Computed values

rev-vdW-DF2 gives an adlayer of atomic P on Ni/Si-terminated NiSi(010) (axes b < a < c) (1.16 nm² cell) a work function at a coverage of 6.9 per nm² of 5.31 eV, a mean Bader charge per adsorbate at 6.9 per nm² of -0.54 e, a work function at a coverage of 10.4 per nm² of 5.14 eV, a mean Bader charge per adsorbate at 10.4 per nm² of -0.31 e, a work function at a coverage of 13.9 per nm² of 5.02 eV and a mean Bader charge per adsorbate at 13.9 per nm² of -0.23 e.

r2SCAN+rVV10//rev-vdW-DF2 predicts that Al(CH3CH(CH2)CH3)2Cp adsorbed on Al/Rh-terminated RhAl(110) (remark: the same calculation in rev-vdW-DF2 missed its lab check; some starts fell apart, so it may be short-lived) has a formation energy referenced to the free CpAl(CH3CH(CH2)CH3)2 molecule of -2.95 eV and a formation energy with Al(s), CH4(g) and H2(g) as reference states of 9.32 eV.

rev-vdW-DF2//r2SCAN+rVV10 predicts that SiMe2Cl2 adsorbed on bare α-Al2O3(0001) (coverage 0.73 per nm², reacted: split into SiC2H6Cl (on O) and Cl (on Al), 1 Si-Cl bond opened) (remark: not checked against measurements; other products may be lower) has a ΔE_ads, reactive, from the gas phase (exothermic < 0) of -1.86 eV.

scalar-relativistic r2SCAN gives the isolated neutral Na–Hf diatomic system (lowest electronic state identified) a highest occupied molecular orbital (HOMO) energy at r = 1.2 Å of -2.42 eV, a highest occupied molecular orbital (HOMO) energy at r = 1.3 Å of -2.76 eV, a highest occupied molecular orbital (HOMO) energy at r = 1.4 Å of -2.90 eV, a highest occupied molecular orbital (HOMO) energy at r = 1.5 Å of -3.02 eV, a highest occupied molecular orbital (HOMO) energy at r = 1.6 Å of -2.94 eV and a highest occupied molecular orbital (HOMO) energy at r = 1.8 Å of -2.84 eV.

B3LYP-D4/C-PCM predicts that the second transition state in the aqueous oxidation of the Si-H bond of Si(SiH3)3-H (a cluster model of silicon) by HO2⁻ (3 further explicit waters, etchant at 1 mol/L, multistep oxidation; at this point: H-O forms, Si-H breaks, O-O breaks and H transfer) has a Si–H(leaving group) distance of 1.613 Å and a magnitude of the imaginary wavenumber of 649 cm-1.

harmonic transition-state theory on optB88-vdW//rev-vdW-DF2 predicts that the bond scission of adsorbed CHCC that gives CH* and C2* on the Si-terminated (10-12) surface of NbSi2 (remark: the same calculation in rev-vdW-DF2 missed its lab check on barriers; the surface itself rearranges) has a log₁₀ of the forward rate constant kf (s⁻¹) at 200 °C of -1.7, a log₁₀ of the forward rate constant kf (s⁻¹) at 300 °C of 0.8 and a log₁₀ of the forward rate constant kf (s⁻¹) at 400 °C of 2.6.

DFT-PBEsol predicts that La3Pt4Zn4 (Immm, orthorhombic) (r2SCAN-optimized geometry with lattice parameters a < b < c) has a Fermi velocity averaged over the Fermi surface of 4.71 ×10⁵ m/s.

DD-PBE0 predicts that the O-site Cl dopant in amorphous InGaZnO (In/Ga/Zn = 2/1/2) (O site coordinated by one Zn (1.88 Å), one Ga (2.07 Å) and two In (2.16, 2.34 Å) in the pristine host) (remark: a learned potential made the glass; not checked against measurements; one site in one model) has a reaction energy ΔE for V_O (charge 0) + ½Cl2 → filled site (charge +1) with EF at the conduction band minimum (negative if favourable) of -1.39 eV and a reaction energy ΔE for V_O (charge +2) + ½Cl2 → filled site (charge +1) with EF at the conduction band minimum (negative if favourable) of -1.40 eV.

PBEsol (partly with r2SCAN force constants) + T-matrix and Boltzmann transport predicts that Au on Zn's site in ZnInGaO4 (R3m) (ordered model, charge +1, no free-carrier scattering, 1e20 defects/cm³) (remark: the same calculation in r2SCAN missed its lab check on dopants that give free carriers; the defect's scattering is probably a little low; the real, disordered material conducts heat much less well) has an average phonon-defect scattering rate at 0.5 THz due to force-constant changes only of 0.021 ns⁻¹, an average phonon-defect scattering rate at 1 THz due to force-constant changes only of 0.32 ns⁻¹, an average phonon-defect scattering rate at 1.5 THz due to force-constant changes only of 1.9 ns⁻¹, an average phonon-defect scattering rate at 2 THz due to force-constant changes only of 7.1 ns⁻¹, an average phonon-defect scattering rate at 3 THz due to force-constant changes only of 55 ns⁻¹ and an average phonon-defect scattering rate at 4 THz due to force-constant changes only of 55 ns⁻¹.

r2SCAN+rVV10 gives the 8-formula-unit anatase TiO2 cell containing 2 Sc_Ti and 2 F_O (lowest in energy of the arrangements tried, relaxed to σij = 0, C2/m space group, indexed on the ideal anatase cell with a ≤ b) (remark: not checked against measurements; from finite fields, so perhaps 2-3% low) an electronic contribution to the permittivity along a of 4.80, an ion-clamped dielectric constant along b of 5.22 and an optical permittivity ε∞ along c of 4.51.

B2GP-PLYP-D3(BJ)//ωB97X-D3(BJ) gives the gas-phase dissociative electron attachment e⁻ + Ga(EtCp)Me2 → Ga(EtCp)Me⁻ (rearranged) + CH3 (remark: not checked against measurements) a thermochemical threshold at 0 K of 1.48 eV.

r2SCAN+rVV10 predicts that an inhibitor layer of pyrrole (bound by pyrrole → C4H4N* + ½ H2) on bare Cu(111) slab (in-plane cell area 1.48 nm², areal density of 0.7 molecules/nm²) has an E_vac − EF of 4.55 eV.